DFT results

Q: What does r²SCAN+D3(BJ) give for Bi2SSb2Te5 (P2/m, monoclinic)?
A: The enthalpy of formation is -0.22 eV/atom.

Q: What does rMS-RPBEl give for Ca2MgO3 (Immm) (remark: doubtful: it includes the strain energy of another functional's geometry)?
A: The enthalpy of formation is -2.62 eV/atom.

Task: estimate the PBEsol result for HfTaN (P4/nmm).
Answer: enthalpy of formation -1.21 eV/atom

Task: estimate the SevenNet-0 (machine-learned potential) result for Sc2FeSiGe (C2/m).
Answer: enthalpy of formation -0.82 eV/atom

Task: estimate the HSE06 result for Co2Pd3Ni4 (C2/m) (remark: doubtful: it includes the strain energy of another functional's geometry).
Answer: enthalpy of formation -0.17 eV/atom

Task: estimate the PBEsol result for Sn2HfZrS6 (Pmc21).
Answer: enthalpy of formation -1.17 eV/atom

Q: What does HSE06 give for MgScPd4Ga2 (R-3m) (remark: doubtful: it includes the strain energy of another functional's geometry)?
A: The enthalpy of formation is -0.95 eV/atom.

Q: What does SOGGA give for a 2D slab of Se8Sn3Zr (P2/m, monoclinic) (1 layer thick) (remark: doubtful: it includes the strain energy of another functional's geometry)?
A: The enthalpy of formation is -0.54 eV/atom.

Q: What does rMS-RPBEl give for Sc8TeSe3 (Amm2) (remark: doubtful: it includes the strain energy of another functional's geometry)?
A: The enthalpy of formation is -0.85 eV/atom.

Q: What does HSE06 give for CuS4Zn3 (P-43m, cubic)?
A: The enthalpy of formation is -0.66 eV/atom.

Q: What does PET-OMAD-S (machine-learned potential) give for Cd8SSeTe6 (Pm, monoclinic)?
A: The enthalpy of formation is -0.41 eV/atom.

Q: What does r²SCAN give for C2GaZnZr4 (P-6m2, hexagonal)?
A: The enthalpy of formation is -0.74 eV/atom.